Compound	Symmetry	Case	observed	Theory	Remark	Surface formation energy [J/m²]
zinc-blende TaC(110)	-	10.2 Å film	TaC (phase not stated): mean surface energy 1.29 J/m² (1373 K)	DFT (LDA)	doubtful: it includes the strain energy of another functional's geometry	2.55
TiNbSi₄(010)	P2₁/m	5.4 Å film	-	r²SCAN+rVV10	doubtful: it includes the strain energy of another functional's geometry	1.84
BaSnO2	P21/c	(010) surface, 10.9 Å film	-	DFT-PBE	-	0.27
oP10-FeB₄(010)	-	10.5 Å film	-	DFT-PBE	doubtful: it includes the strain energy of another functional's geometry	3.44
In₅P₃As₂(100)	I4̄m2	8.4 Å film	-	SevenNet-0 (machine-learned potential)	-	0.46
ScAlO3	R3c	(11-20) surface, 7.7 Å film	-	DFT-PBE	-	1.41
L12 Au₃Ni(111)	Pm3̄m	6.9 Å film	-	DFT-PBE	doubtful: it includes the strain energy of another functional's geometry	0.83
t-HfO₂(100)	-	9.0 Å film	-	DFT-PBEsol	doubtful: it includes the strain energy of another functional's geometry	1.63
FeNiB₂(010)	Amm2	8.7 Å film	-	PET-OMat-S (machine-learned potential)	-	2.84
RhCuF8	Imm2	(100) surface, 6.2 Å film	-	r²SCAN+rVV10	doubtful: it includes the strain energy of another functional's geometry	1.01
BiCu	P63/mmc	(11-20) surface, 8.8 Å film	-	WC	-	0.82
wurtzite CdS	P63mc	(10-10) surface, 14.6 Å film	-	revPBE	doubtful: it includes the strain energy of another functional's geometry	0.33
CsCl-type MgAu(110)	-	9.2 Å film	-	MACE-MPA-0 (machine-learned potential)	-	0.71
Ta₂O₅(010)	Cmmm	6.5 Å film	-	PET-OMAD-S (machine-learned potential)	-	0.78
CdZnSSe	P3m1	(11-20) surface, 8.2 Å film	-	PBEsol+D3(BJ)	doubtful: it includes the strain energy of another functional's geometry	0.57
Hf₄AuCu(100)	C2/m	22.9 Å film	-	revPBE	doubtful: it includes the strain energy of another functional's geometry	2.80
TiO2(B)	C2/m	(001) surface, 12.5 Å film	TiO2 (rutile, P42/mnm): mean surface energy 2.2 J/m² (anhydrous surface)	DFT-PBEsol	-	0.56
NiFe(100)	C2	4.0 Å film	-	PET-OMat-S (machine-learned potential)	-	2.01
Pd4Se	P-421c	(001) surface, 5.6 Å film	-	DFT-PBEsol	-	1.28
MoReS₂Te₂(110)	Imm2	15.1 Å film	-	PET-OMat-S (machine-learned potential)	-	0.55
LuGaO₃(001)	C2/m	6.0 Å film	-	DFT-PBEsol	-	1.42
L10 NiPd(110)	P4/mmm	9.4 Å film	-	PET-OMat-S (machine-learned potential)	-	1.77
SiPb	P63mc	(10-10) surface, 7.7 Å film	-	DFT-PBE	-	0.49
GaAl₂As₃(100)	Imm2	4.1 Å film	-	DFT (LDA)	doubtful: it includes the strain energy of another functional's geometry	0.75
beta-tin Si(001)	-	7.2 Å film	Si (Fd-3m): surface energy 1.24 J/m²	SCC-DFTB (tight binding)	-	1.11
GeSiO4	Cmmm	(010) surface, 12.3 Å film	-	MS2	doubtful: it includes the strain energy of another functional's geometry	1.15
Ta₄V(010)	Fmmm	4.6 Å film	-	MACE-MPA-0 (machine-learned potential)	-	2.16
Sc3Al2N5	C2/m	(100) surface, 4.4 Å film	-	DFT-PBE	doubtful: it includes the strain energy of another functional's geometry	3.17
AgCuI2	P3m1	(11-20) surface, 10.8 Å film	-	DFT-PBEsol	-	0.08
YAgTe₂(100)	P4̄2₁m	17.3 Å film	-	PET-OMAD-S (machine-learned potential)	-	0.48
HfZrNiP(010)	P2₁/m	7.2 Å film	-	DFT-PBE	-	2.04
Au₅CuSn₆(101̄0)	P3̄m1	11.4 Å film	-	MACE-MPA-0 (machine-learned potential)	-	0.50